Calculated properties

| crystal | system | method | effective number of nearest neighbors of Mg | average bond distance of Mg to its bonded neighbors [Å] | effective number of nearest neighbors of Hf | average bond distance of Hf to its bonded neighbors [Å] | effective number of nearest neighbors of O | average bond distance of O to its bonded neighbors [Å] |
|---|---|---|---|---|---|---|---|---|
| Mg-doped antipolar orthorhombic Pbca HfO$_2$ with 6.25% Mg on the cation sites and 3.12% charge-compensating O vacancies on the O sites | clamped to the polar phase's (111) plane at +2% biaxial strain, in its own lowest orientation, one quasi-random Hf30Mg2O62 cell | r2SCAN+rVV10 | 5.4 | 2.138 | 6.6 | 2.135 | 3.4 | 2.135 |